Within rev-vdW-DF2, HfSn2Te6 (C2/m, #12) (under uniaxial strain of -1% in the [001] direction) (remark: doubtful) is found to have a density of states within about 0.2 eV of the Fermi energy of 0.646 states/eV per atom.

PuCo2 (Fd-3m, #227) was studied in r2SCAN (remark: doubtful: the run may have ended in a false, metastable or unconverged electronic or spin state), where its density of states within about 0.2 eV of the Fermi energy equals 2.061 states/eV per atom and its spin polarization ratio near the Fermi energy equals 29.93 %.

Ni5GaP (P4/mmm, #123) ((100) biaxial strain, ε∥ = +1.6%, ε⊥ = 0) was studied in SCAN+rVV10, where its density of states within about 0.2 eV of the Fermi energy equals 0.184 states/eV per atom.

Within vdW-DF3-opt1, Ti2CuAl2 (I4mm, #107) (under biaxial strain of -2% in the (001) plane) is found to have a density of states within about 0.2 eV of the Fermi energy of 0.681 states/eV per atom.